{"formula": "cubic Ta3Ir", "sg": "Pm-3n", "xc": "DFT (r2SCAN)", "density [g/cm³]": 17.98, "cohesive energy [eV/atom]": 8.29, "states at Fermi level [per eV per atom]": 0.30}
{"formula": "orthorhombic AgFeOF2", "sg": "Ima2", "xc": "r2SCAN+U", "density [g/cm³]": 5.98, "energy above competing phases [meV/atom]": 45}
{"formula": "B2 HoAu", "xc": "DFT (r2SCAN)", "density [g/cm³]": 13.38, "energy above competing phases [meV/atom]": 36, "states at Fermi level [per eV per atom]": 0.46}
{"formula": "BaMn3CuP3", "sg": "Cmmm", "xc": "DFT (r2SCAN)", "density [g/cm³]": 5.08, "cohesive energy [eV/atom]": 4.00}